When a neutral cadmium monovacancy (V_Cd) in MgCdS2 (P-4m2) (periodic cell with 32 atoms) is calculated with RS-DDH, the calculated max. energy gap near EF is 2.411 eV, the calculated highest occupied to lowest unoccupied eigenvalue gap is 0.734 eV, the total magnetic moment per cell is 2 μ_B and the maximum atom-resolved spin moment is 0.333 μ_B.
We ran M06-2X on Ag2AlBSe4 (I-4) and found that its calculated max. energy gap near EF is 5.061 eV and its calculated highest occupied to lowest unoccupied eigenvalue gap is 5.061 eV.
We ran DFT-HSE06 on a neutral chlorine monovacancy (V_Cl) (site 4 of 5) in Li4CuCl5 (R3m) (periodic cell with 40 atoms) (remark: doubtful) and found that its calculated max. energy gap near EF is 1.532 eV.
We ran DFT-HSE06 on tin replacing phosphorus (Sn_P) (site 2 of 2) in Al7P4As3 (C2) (substituted fraction x = 1/8) and found that its calculated max. energy gap near EF is 0.873 eV, its calculated highest occupied to lowest unoccupied eigenvalue gap is 0.169 eV, its total magnetic moment per cell is 1 μ_B and its maximum atom-resolved spin moment is 0.246 μ_B.